Q: What does r2SCAN give for a neutral V$_{N}$ center in hafnium titanium nitride (Hf$_{2}$Ti$_{2}$N$_{3}$) [C2/m] (μ_N at the N-rich limit)?
A: The formation energy is 3.9 eV.

Q: What does r2SCAN give for a neutral V$_{O}$ center in thortveitite-type In$_{2}$Si$_{2}$O$_{7}$ (μ_O at the O-rich limit)?
A: The formation energy is 5.4 eV.

Q: What does r2SCAN give for a neutral V$_{N}$ center in lithium uranium nitride (LiUN$_{2}$) [I4$_{1}$/amd] (μ_N at the N-rich limit)?
A: The formation energy is 3.6 eV.

Q: What does r2SCAN+rVV10 give for a neutral V$_{Ag}$ center in Cs$_{12}$Ag$_{5}$CuSnTa$_{5}$Te$_{20}$Se$_{4}$ [F222] (μ_Ag at the Ag-rich limit)?
A: The formation energy is 1.3 eV.

Task: estimate the r2SCAN result for a neutral V$_{Y}$ center in cubic perovskite YRh$_{3}$B (μ_Y at the Y-rich limit).
Answer: formation energy 6.5 eV

Task: estimate the PBEsol result for a neutral V$_{N}$ center in titanium molybdenum nitride (Ti$_{25}$Mo$_{5}$N$_{29}$) [P4/m] (μ_N at the N-rich limit).
Answer: formation energy 0.8 eV

Task: estimate the r2SCAN result for a neutral V$_{N}$ center in Ba$_{2}$Mg$_{2}$Zn$_{2}$B$_{3}$As$_{4}$N$_{3}$ [P$\bar{1}$] (μ_N at the N-rich limit).
Answer: formation energy 7.7 eV

Task: estimate the r2SCAN result for a neutral V$_{C}$ center in titanium chromium carbide (Ti$_{2}$Cr$_{2}$C$_{3}$) [C2/m] (μ_C at the C-rich limit).
Answer: formation energy 1.6 eV

Q: What does r2SCAN give for a neutral V$_{O}$ center in copper scandium oxide (CuSc$_{7}$O$_{12}$) [R3] (μ_O at the O-rich limit)?
A: The formation energy is 2.0 eV.

Task: estimate the r2SCAN+rVV10 result for a neutral V$_{Te}$ center in yttrium gallium telluride (Y$_{5}$GaTe$_{5}$) [C2/m] (μ_Te at the Te-rich limit).
Answer: formation energy 3.8 eV

Q: What does r2SCAN give for a neutral V$_{N}$ center in lithium hafnium nitride (Li$_{2}$HfN$_{2}$) [P$\bar{3}$m1] (μ_N at the N-rich limit)?
A: The formation energy is 4.8 eV.

Task: estimate the r2SCAN result for a neutral V$_{Ir}$ center in Ir-Ga compound Ir$_{2}$Ga [P2/m] (μ_Ir at the Ir-rich limit).
Answer: formation energy 0.9 eV

Task: estimate the r2SCAN result for a neutral Ho vacancy in HoIrSb [P-62m] (Ho-rich).
Answer: formation energy 3.3 eV

Task: estimate the r2SCAN result for a neutral Mn vacancy in MnFeCo2Al4 [R-3m] (Mn-rich).
Answer: formation energy -0.2 eV

Q: What does r2SCAN give for a neutral O vacancy in Ba2AlTaO6 [Fm-3m] (O-rich)?
A: The formation energy is 7.0 eV.

Task: estimate the r2SCAN result for a neutral V$_{Pt}$ center in Pt-In compound Pt$_{3}$In$_{2}$ [Pnma] (μ_Pt at the Pt-rich limit).
Answer: formation energy 0.5 eV

Task: estimate the r2SCAN result for a neutral N vacancy in Mo6Ru3PtN2 [R32] (N-rich).
Answer: formation energy 2.0 eV

Q: What does r2SCAN+U give for a neutral V$_{O}$ center in K$_{6}$Fe$_{6}$SnSi$_{17}$O$_{48}$ [P1] (μ_O at the O-rich limit)?
A: The formation energy is 2.6 eV.

Q: What does r2SCAN give for a neutral V$_{S}$ center in Cu$_{2}$ZnSiS$_{4}$ [Pc] (μ_S at the S-rich limit)?
A: The formation energy is 3.1 eV.

Task: estimate the r2SCAN result for a neutral O vacancy in RbBa7Zr8O24 [Pm-3m] (O-rich).
Answer: formation energy 0.4 eV

Q: What does r2SCAN give for a neutral Pt vacancy in Mg24Pt16Zn9 [R3m] (Pt-rich)?
A: The formation energy is 0.3 eV.

Task: estimate the r2SCAN result for a neutral V$_{O}$ center in barium iridium oxide (Ba$_{2}$IrO$_{4}$) [I4/mmm] (μ_O at the O-rich limit).
Answer: formation energy 3.2 eV

Task: estimate the r2SCAN+rVV10 result for a neutral V$_{N}$ center in calcium bismuth nitride (CaBiN) [Pccm] (μ_N at the N-rich limit).
Answer: formation energy 0.7 eV

Q: What does r2SCAN give for a neutral V$_{O}$ center in yttrium magnesium nickel oxide (Y$_{2}$MgNiO$_{6}$) [P2$_{1}$/c] (μ_O at the O-rich limit)?
A: The formation energy is 3.3 eV.

Task: estimate the r2SCAN result for a neutral O vacancy in K2CaOsO6 [Fm-3m] (O-rich).
Answer: formation energy 1.5 eV

Q: What does r2SCAN+rVV10 give for a neutral V$_{Cd}$ center in cadmium iodide (Cd$_{3}$I$_{5}$) [P3m1] (μ_Cd at the Cd-rich limit)?
A: The formation energy is 0.9 eV.

Q: What does r2SCAN+rVV10 give for a neutral V$_{Se}$ center in barium aluminum selenide (Ba$_{2}$AlSe$_{3}$) [C2/m] (μ_Se at the Se-rich limit)?
A: The formation energy is 4.1 eV.

Task: estimate the r2SCAN result for a neutral V$_{Mn}$ center in manganese cobalt silicide (Mn$_{2}$Co$_{5}$Si$_{12}$) [P4/mmm] (μ_Mn at the Mn-rich limit).
Answer: formation energy 0.4 eV

Task: estimate the r2SCAN+rVV10 result for a neutral V$_{Cu}$ center in AgCu$_{2}$SbTe$_{4}$ [I$\bar{4}$2m] (μ_Cu at the Cu-rich limit).
Answer: formation energy 0.2 eV

Task: estimate the r2SCAN result for a neutral V$_{O}$ center in lithium scandium titanium oxide (LiScTi$_{2}$O$_{6}$) [R3] (μ_O at the O-rich limit).
Answer: formation energy 6.1 eV

Q: What does r2SCAN give for a neutral V$_{Cu}$ center in Sc-Cu-Al compound Sc$_{6}$Cu$_{17}$Al$_{7}$ [Fm$\bar{3}$m] (μ_Cu at the Cu-rich limit)?
A: The formation energy is -0.3 eV.

Q: What does r2SCAN give for a neutral V$_{S}$ center in Na$_{2}$Ba$_{7}$Si$_{2}$S$_{7}$ [P31m] (μ_S at the S-rich limit)?
A: The formation energy is 4.5 eV.